Calculated properties

Ta4PdCo2Se12 (C2/m)
functional: r²SCAN+rVV10
net spin moment: 0.00 μB/atom

Ti11PdO24 (P2)
functional: r²SCAN+U
net spin moment: 0.00 μB/atom

In2CdO2Br4 (P2_1/c)
functional: r²SCAN+rVV10
net spin moment: 0.00 μB/atom

Ag3Ge5As6 (I-4)
functional: r2SCAN meta-GGA
net spin moment: 0.00 μB/atom

Ta2TiSc4N8 (C2/m)
functional: r2SCAN meta-GGA
net spin moment: 0.00 μB/atom

Zr6Sc4Tl2N9 (P-3m1)
functional: r2SCAN meta-GGA
net spin moment: 0.00 μB/atom

B33 PtHf
functional: r2SCAN meta-GGA
net spin moment: 0.00 μB/atom

iridium(III) fluoride (R-3c)
functional: r²SCAN+rVV10
net spin moment: 0.00 μB/atom

Y2NaO2 (I4/mmm)
functional: r²SCAN+rVV10
remark: the magnetic order is undecided
net spin moment: 0.18 μB/atom

Hf15Te16 (I4mm)
functional: r²SCAN+rVV10
net spin moment: 0.00 μB/atom

MoWBe2N4 (Pmn2_1)
functional: r2SCAN meta-GGA
net spin moment: 0.00 μB/atom

hexagonal perovskite Ru2ZnBa3O9
functional: r2SCAN meta-GGA
net spin moment: 0.00 μB/atom

monoclinic calcium dicarbide-III
functional: r²SCANh
net spin moment: 0.00 μB/atom

Ba7B30 (P4/mmm)
functional: r2SCAN meta-GGA
net spin moment: 0.00 μB/atom

InPtNiBaGe (P4/nmm)
functional: r2SCAN meta-GGA
net spin moment: 0.00 μB/atom

Fe4Ni3Pt2 (I4/mmm)
functional: r2SCAN meta-GGA
remark: the magnetic order is undecided
net spin moment: 1.64 μB/atom

Al2Mg2NaSbTe4 (C2)
functional: r²SCAN+rVV10
net spin moment: 0.00 μB/atom

Sn3Mg2Se8 (P-3m1)
functional: r²SCAN+rVV10
net spin moment: 0.00 μB/atom

Sc6CO6 (R-3m)
functional: r2SCAN meta-GGA
net spin moment: 0.00 μB/atom

cobalt monotelluride (R3m)
functional: r2SCAN meta-GGA
remark: the magnetic order is undecided
net spin moment: 0.00 μB/atom

CuZnGa2AlNH3Se5S (Pmn2_1)
functional: rev-vdW-DF2
net spin moment: 0.00 μB/atom

AuSbTe (P3m1)
functional: r2SCAN meta-GGA
net spin moment: 0.00 μB/atom

Tl2Zr2Sc2C3 (P-3m1)
functional: r2SCAN meta-GGA
net spin moment: 0.00 μB/atom

BiIF2 (P3m1)
functional: r2SCAN meta-GGA
net spin moment: 0.00 μB/atom